| formula | symmetry | system | theory | formation energy before relaxation [eV] | change in total magnetic moment [Bohr magnetons] |
|---|---|---|---|---|---|
| BaAg2SnS4 | I222 | neutral Sn vacancy, Sn-rich | r²SCAN | 5.06 | 0.0 |